Compound  Symmetry  System  Theory  Remark  Result
a bilayer of α-In2Se3 (fourfold side down) in AbBcA CbBaC stacking  -  sites lettered from the bottom, anions in capitals  optB86b-vdW  not checked against measurements; rough, as the gap is nearly or fully closed; a layer's own planes slip at some shifts, so it may keep its form only by symmetry  valence band maximum relative to the vacuum above -6.442 eV; conduction band minimum relative to the vacuum above -6.474 eV
amorphous In-Zn-O with In:Zn = 1:3  -  O atom (bonded to 1 In and 3 Zn; 3.54 Å from the defect) at an O vacancy (charge 0; the missing O was bonded to 2 In and 2 Zn; nearest metals Zn at 1.6 Å, In at 2.0 Å, Zn at 2.2 Å, In at 2.6 Å and Zn at 2.7 Å)  r2SCAN  not checked against measurements; a learned potential made the glass; it may ionize in a larger cell; with the core hole its sign may differ  initial-state O 1s binding-energy shift (relative to its element's mean in the defect-free film) -0.04 eV; initial-state O 1s binding-energy shift (relative to the same atom without the defect) 0.09 eV
Hg at the Σ7 (321)[-111] symmetric tilt grain boundary in fcc Al  -  one solute atom per 1.19 nm²  RPBE  only its sign in r2SCAN was checked against measurements  Rice-Wang change in the work of separation per solute atom (negative if embrittling) (solute at its most stable site on either fracture surface) -0.76 eV
unsupported (110) nanosheet comprising 4 cationic layers of orthorhombic Pbcn-HfO2  -  indexing cell: 4.9 × 5.7 × 5.2 Å, adsorbates: none  one-shot HSE06 on r²SCAN+rVV10 orbitals and geometries  this method missed its lab check; the k-mesh can miss a band edge  ionisation energy (from the bulk band edge, mean of both faces) 7.80 eV
splitting of chemisorbed SiBrCl into adsorbed SiCl and a bromine adatom on Si-terminated NbSi2(10-12)  -  -  rev-vdW-DF2  the saddle has no imaginary mode on a rigid slab; the surface itself rearranges  Si-Br distance in the transition state (breaking bond) 2.78 Å; net Bader charge on the adsorbate in the transition state -0.50 e; zero-point correction to the forward barrier 0.00 eV
amorphous multicomponent oxide with In, Ga and Zn cations in a mole ratio of 4:2:3  -  O atom (bonded to 2 In and 2 Zn; 3.59 Å from the defect) at an O vacancy holding one H (charge +1; as H on metal; the missing O was bonded to 1 In, 1 Ga and 1 Zn; nearest metals Ga at 1.8 Å, In at 2.1 Å, Zn at 2.4 Å, In at 3.2 Å and Zn at 3.3 Å)  LAK on r²SCAN geometries  such values missed their lab check; a learned potential made the glass  quadrupole coupling C_Q of ¹⁷O 2.29 MHz
Si30C10O55H30 model of organosilicate glass (SiCOH) with a methyl-to-silicon ratio of 1:3  -  reaction Si-O + HF → Si-F + H-O of one molecule with one Si-O bond, at one 1.63 Å bond picked for a low product, with the attacked Si bonded to 3 O and 1 C, and the leaving O to 2 Si at an angle of 151° to the bond, with the molecule beside it, before it reacts  r²SCAN+rVV10  the glass is a bond-switching model  Bader charge of the attacked Si 3.15 e; Bader charge of the leaving O -1.65 e; Bader charge of the molecule's F -0.80 e; Bader charge of the transferred H 0.75 e
the reaction CH2NCH* → CH2N* + CH* on Si-terminated TaSi2(10-12)  -  -  r²SCAN+rVV10//rev-vdW-DF2  not checked against measurements; the surface itself rearranges  reaction energy (each species adsorbed separately) -0.76 eV
Ir_4 on TiN(111) with the next N plane completely substituted by O  -  -  r²SCAN+rVV10  an idealized termination; this method missed its lab check; reactions weren't searched for, so a lower one may exist  energy of a form that breaks surface bonds, relative to the lowest intact form -0.03 eV
diamond cubic Si  -  substitutional Fe impurity, net charge -1, 1 unpaired e⁻, 1E20 defects/cc, free-carrier scattering omitted  HSE06 (partly with r²SCAN force constants) + T-matrix and Boltzmann transport  the same calculation in r2SCAN missed its lab check on dopants that give free carriers; leaves out scattering by the defect's spin or reorientation; rough, as its electronic state depends on the k-points  reduction of the lattice thermal conductivity at 300 K 74 %; added thermal resistivity at 300 K 16 m K/kW
Ni(CO)4 adsorbed on Ni/Si-terminated NiSi(111) precovered with 5.2 Si per nm²  -  1.16 nm² cell  optB88-vdW//rev-vdW-DF2  the same calculation in rev-vdW-DF2 missed its lab check on clean surfaces; the surface itself rearranges; an adsorbed state may be short-lived  adsorption energy (negative if bound) -0.43 eV; change in adsorption energy from the clean surface (positive if weaker) 0.65 eV
[Ni(H2O)6]²⁺ + C2H3O2⁻ = [Ni(C2H3O2)(H2O)5]⁺ + H2O (aqueous)  -  ligand, in any protonation state: acetate  ωB97M-V/SMD//B3LYP-D4 with no outer waters  this method missed its lab check; the method's mean absolute error on like measurements is 8.1 log units  log10 of the binding constant at 25 °C 8.0; standard Gibbs energy of reaction at 25 °C -45.8 kJ/mol
wurtzite AlN  P63mc, hexagonal  native N interstitial, charge +1, spin 1, about Cs symmetry, nucleus: Al with 4 N at 1.87 to 1.90 Å, 4.46 Å from the atom with the most spin, mean of 2 alike  DD-PBE0 on HSE06 geometries  the isotropic part lacks core polarization  isotropic ²⁷Al hyperfine coupling a 3.01 MHz; axial ²⁷Al hyperfine coupling b (A∥ = a + 2b) 0.51 MHz
polar o-phase (Pca21) ZrO2 (111) film with 8 layers of metal ions and vacuum on both sides  -  c as the polar axis, uptake of 4 H2O per surface in a 46 Å² cell  r²SCAN on r²SCAN+rVV10 geometries  the same calculation in r2SCAN+rVV10 missed its lab check; includes the effect of the field from its faces' net charge  energy change from the bare film (per H2O taken up, negative if favorable) -1.119 eV
Al(CH2CHCH2)(C2H5)2(ads) on IrAl(110) with Al/Ir termination  -  -  r²SCAN+rVV10//rev-vdW-DF2  the same calculation in rev-vdW-DF2 missed its lab check on binding energies  harmonic free energy of adsorption at 10 Pa (200 °C) -1.78 eV; harmonic free energy of adsorption at 10 Pa (300 °C) -1.45 eV; harmonic free energy of adsorption at 10 Pa (400 °C) -1.13 eV
α-Al2O3  R-3c  interstitial Ni  HSE06  a lower state may be missing; this method missed its lab check on levels  zero phonon line (hole capture at charge +1) 4.51 eV; relaxation energy (hole capture at charge +1) 1.53 eV; mean phonon energy (hole capture at charge +1) 84 meV; lower bound on the Huang Rhys factor (hole capture at charge +1) 18.3; classical barrier to nonradiative capture (hole capture at charge +1) 1.44 eV; emission peak if radiative (hole capture at charge +1) 2.97 eV
β-Si3N4  -  N-site vacancy adjacent to antisite Si on the N sublattice, charge +1, spin 1/2, on the N site with 3 Si at a mean 1.73 Å and the N site with 3 Si at a mean 1.74 Å, about C1 symmetry, nucleus: Si with 4 N at 1.72 to 1.74 Å, 5.93 Å from the atom with the most spin  DD-PBE0 on HSE06 geometries  the isotropic part lacks core polarization  isotropic ²⁹Si hyperfine coupling a -22.2 MHz; axial ²⁹Si hyperfine coupling b (A∥ = a + 2b) -1.91 MHz
Sb in place of one Si atom in the top plane of the Ru/Si-terminated CsCl-type RuSi(110) surface  -  optimized geometry has Sb off its nominal site  rev-vdW-DF2  -  height of Sb above the clean surface's top atoms 0.86 Å; displacement of Sb from the lattice site 0.86 Å; distance from Sb to the nearest Ru 2.75 Å; distance from Sb to the nearest Si 3.05 Å; Bader charge of Sb 0.26 e; largest displacement of a host atom 0.08 Å
the gas-phase reaction Rh(MeCp)(chd) → Rh(cyclo[CH2CHCHCHCHCH]) + MeCpH  -  MeCpH: 1-methylcyclopentadiene, chd: 1,3-cyclohexadiene  ωB97M(2)//PBE0-D3(BJ)  the same calculation in ωB97M-V missed its lab check on main-group barriers; the saddle lies below the separated products  activation enthalpy at 298 K (one step) 308.6 kJ/mol
gaseous Co(PF3)3  -  name: tris(trifluorophosphine)cobalt  PBE0-D3(BJ)//ωB97X-D3(BJ)  not checked against measurements; the double hybrid and the other functionals disagree  vertical electron affinity 1.41 eV; adiabatic electron affinity 2.16 eV; anion vertical detachment energy 3.27 eV
NbCl3(NCO)⁺ formation from gas-phase NbCl4(NCO) (e⁻ + NbCl4(NCO) → NbCl3(NCO)⁺ + Cl + 2e⁻)  -  -  B2GP-PLYP-D3(BJ)//ωB97X-D3(BJ)  not checked against measurements  thermochemical threshold energy at 0 K 10.52 eV
amorphous Ga-Zn oxide (Ga:Zn = 2:1)  -  Ga atom (neighbours O at 1.78, 1.87 and 1.89 Å; nearest metal Ga at 2.77 Å; 1.82 Å from the defect) with the most spin in its sphere at an O vacancy (charge +1; the missing O was bonded to 2 Ga and 2 Zn; nearest metals Ga at 1.8 Å, Ga at 2.0 Å, Zn at 2.5 Å, Zn at 2.5 Å and Zn at 2.8 Å)  LAK on r²SCAN geometries  a learned potential made the glass; this form is never the stable one in HSE06  net s spin on the atom (in its PAW sphere) 0.057 electrons; net p spin on the atom (in its PAW sphere) 0.064 electrons; net d spin on the atom (in its PAW sphere) 0.014 electrons
amorphous In-Zn oxide (In:Zn = 1:5)  -  O atom (bonded to 3 Zn; 2.86 Å from the defect) at an O vacancy holding one H (charge +1; as H on metal; the missing O was bonded to 4 Zn; nearest metals Zn at 2.0 Å, Zn at 2.1 Å, Zn at 2.2 Å, Zn at 2.6 Å and Zn at 3.6 Å)  r2SCAN  not checked against measurements; a learned potential made the glass; includes a lasting rearrangement of the glass; without the cell's charged background, about 0.2 eV higher per unit of positive charge; with the core hole its sign may differ  initial-state O 1s binding-energy shift (relative to its element's mean in the defect-free film) -0.45 eV; initial-state O 1s binding-energy shift (relative to the same atom without the defect) 0.29 eV
Ru(10-15): cyclo[C(CH2CH3)(O)CCHCHCH]* → cyclo[C(CH2CH3)(O)CCCHCH]* + H*  -  -  harmonic transition-state theory on RPBE//rev-vdW-DF2  -  log10 of the forward rate constant in s⁻¹ (200 °C) 9.8; log10 of the forward rate constant in s⁻¹ (300 °C) 10.4; log10 of the forward rate constant in s⁻¹ (400 °C) 10.9; log10 of the backward rate constant in s⁻¹ (300 °C, per site at unit coverages) 6.8
otherwise clean, siloxane-terminated (0001) surface of α-quartz SiO2 at an adsorbed HF coverage of 7.0 nm⁻²  -  1.44 nm² surface cell  r²SCAN+rVV10  a rebuilt layer, which a real surface needn't reach  highest occupied level of the slab's upper half (relative to vacuum) -8.36 eV; lowest unoccupied level of the slab's upper half (relative to vacuum) -1.88 eV
InGaZnO4 (amorphous, low density, 5.24 g/cm³)  -  In atom (bonded to 5 O at 2.09 to 2.21 Å), quenched structure 5, no defects  r2SCAN  such values missed their lab check, which had only other elements; a learned potential made the glass  quadrupole coupling C_Q of ¹¹⁵In 184 MHz; field-gradient asymmetry η 0.76
the aqueous equilibrium [TaO(OH)3(H2O)2] + C10H16N2O8 ⇌ [Ta(C10H12N2O8)(OH)(H2O)] + 4 H2O  -  ligand, in any protonation state: ethylenediaminetetraacetate  ωB97M-V/C-PCM//B3LYP-D4 with no outer waters  not checked against measurements, and ωB97M-V/SMD's mean absolute error on binding constants is 8.1 log units  log10 of the equilibrium constant at 25 °C 25.8
decomposition of adsorbed SiCl3N(C(CH3)(NCH(CH3)2))(CH(CH3)2) to adsorbed N,N'-diisopropylacetamidinate and adsorbed SiCl3 on the silicon-terminated (111) surface of NiSi2  -  iPr-amd: N,N'-diisopropylacetamidinate  harmonic transition-state theory on r²SCAN+rVV10//rev-vdW-DF2  the same calculation in rev-vdW-DF2 missed its lab check on barriers; a lower, chelated state may have been missed; the saddle is mainly another motion than the bond's breaking  log10 of the forward rate constant in s⁻¹ (200 °C) 2.8; log10 of the forward rate constant in s⁻¹ (300 °C) 4.2; log10 of the forward rate constant in s⁻¹ (400 °C) 5.2
WC  P-6m2, hexagonal  unsupported nanowire of diameter 0.87 nm with its axis along [0001], made, 16 atoms per unit cell, composition W8C8  r2SCAN  magnetic here, unlike the bulk, perhaps spuriously  mean change in bond length on relaxing from the ideal cut -2.7 %; largest distance between nuclei across the wire 8.1 Å
4H-SiC  P63mc, hexagonal  Li atom occupying a C lattice site, 4H, Li_C(k), q = +3, Li atom relaxed off-site, akin to an Li_i–vacancy complex  PBEsol (partly with r²SCAN force constants) + T-matrix  not checked against measurements; the defect's scattering is probably a little low; a weak resonance can come from the cell's size; from a small supercell, whose images affect the defect strongly  resonant phonon-scattering frequency 3.2 THz
bare Rh(111)  -  surface Rh atom (bonded to H and 9 Rh; level with the adsorbate-free surface's top heavy atom) beside reacted Ta(NMe2)5 (split into C8H24N4Ta (on Rh) and C2H6N (on Rh)), coverage 1.01 per nm²  r²SCAN on r²SCAN+rVV10 geometries  other products may be lower  Bader charge of Rh (ground state) -0.03 e; Bader charge of Rh (with the core hole, counting its charge) -0.14 e
non-crystalline Ga2O3  -  mean spectrum of 8 random O atoms, sample 3, generated by quenching, no defect introduced, smeared by 1 eV, energy axis anchored to the peak position measured for ZnO  r²SCAN with half a core hole  such values missed their lab check; a learned potential made the glass  onset of the O K-edge absorption (where the cross-section reaches 0.25 Mb) 532.86 eV; centroid of the O K-edge absorption (over 528 to 548 eV) 539.48 eV; peak energy of the O K-edge absorption (1st of 2 peaks) 534.9 eV; peak energy of the O K-edge absorption (2nd of 2 peaks) 539.0 eV